Simulation summary

compound	space group	system	theory	Drude plasma frequency [eV]
CaPd$_{2}$Ga$_{2}$	I4/mmm, no. 139	wavelength: 633, thickness: 10	PBE, from the optical spectrum	5.00
ThCu$_{2}$Si$_{2}$	I4/mmm, no. 139	-	r2SCAN, from the optical spectrum	3.72
BaMg$_{2}$IrH$_{8}$	R$\bar{3}$m, no. 166	-	r2SCAN+rVV10, from the optical spectrum	2.75
MoBr$_{2}$F$_{2}$	Cmmm, no. 65	-	r2SCAN, from the optical spectrum	1.67
CaPt$_{3}$B$_{2}$	P6/mmm, no. 191	-	r2SCAN, from the optical spectrum	5.51
LuMgPd	P-62m	-	r2SCAN, from the optical spectrum	3.65
SrPd$_{2}$As$_{2}$	I4/mmm, no. 139	-	r2SCAN, from the optical spectrum	4.85
Cd3Se	P4/mmm	wavelength: 633, thickness: 10	r2SCAN, from the optical spectrum	5.49
K2Au	Fm-3m	wavelength: 633, thickness: 10	PBE, from the optical spectrum	2.36
CaZrPt	F$\bar{4}$3m, no. 216	wavelength: 633, thickness: 10	PBEsol, from the optical spectrum	4.10
Ca2MgCd3	P63/mmc	wavelength: 300, thickness: 10	PBEsol, from the optical spectrum	4.65
LiMgGa	P3m1, no. 156	-	r2SCAN, from the optical spectrum	6.04